First-principles data

Crystal; Symmetry; Case; Functional; Remark; Result
ordered CsSrP0.5As0.5; P4mm, No. 99; point defect Si_As, with 25% silicon; PBEsol+SOC; doubtful: differences from other cells or methods may come from unequal k-meshes, smearings or other settings; max. atomic spin moment m_s 0.168 μ_B
Pt3Ge2; Cmcm, No. 63; point defect Re_Pt (10-fold site), with 16.7% rhenium; r²SCAN+SOC; -; N(E) within ~0.4 eV of E_F 0.459 states/eV per atom
TiTaCo3Cu; R3m, No. 160; point defect Hf_Ti, substituted fraction x = 1/4; GGA-PBEsol; -; energy of substitution -0.15 eV
Mg2NiAl3; P63/mmc; Ca substituting for Mg, 25% Ca; revTPSS; -; N(E) within ~0.4 eV of E_F 0.362 states/eV per atom
Y2Rh3GaGe4; P-4m2; -; GGA-PBEsol; -; N(E) within ~0.4 eV of E_F 0.475 states/eV per atom
Pd13Al9; P-3m1, No. 164; point defect Co_Pd (site 1 of 4), substituted fraction x = 1/26; r²SCAN; -; energy of substitution 0.95 eV
cubic spinel ZnGa2O4; -; point defect Ni_Zn, substituted fraction x = 1/4; r²SCAN; doubtful: the run may have ended in a false, metastable or unconverged electronic or spin state; "computed widest gap in the density of states around E_F 0.933 eV; computed gap between the highest occupied and lowest unoccupied levels 0.000 eV"
Cr8Ru5; -; (10-11) slab, thickness ≈ 8 Å, Mo substituted for the outermost Cr; HSE; -; work function 4.35 eV